{"formula": "Ti at the Σ13 (431)[-111] symmetric tilt grain boundary in fcc Cu", "case": "substituting for Cu, 3.07 solute atoms per nm²", "xc": "LAK + Landauer transport", "remark": "the same calculation in r2SCAN missed its lab check on pure metals' clean boundaries; may not be converged", "ΔRA relative to the clean boundary [fΩ m²]": 0.333, "area-normalized resistance [fΩ m²]": 0.480, "mean electron reflection probability [%]": 35.6, "areal Landauer conductance [×10¹⁵ S/m²]": 0.7426}
{"formula": "Cl-doped Σ5 (310)[001] symmetric tilt grain boundary in bcc Mo", "case": "replacing Mo, 3.19 solute atoms per nm²", "xc": "r2SCAN + Landauer transport", "remark": "this method missed its lab check on pure metals' clean boundaries; may not be converged", "ΔRA relative to the clean boundary [fΩ m²]": 0.226, "area-normalized resistance [fΩ m²]": 0.894, "mean electron reflection probability [%]": 52.3, "areal Landauer conductance [×10¹⁵ S/m²]": 0.5849}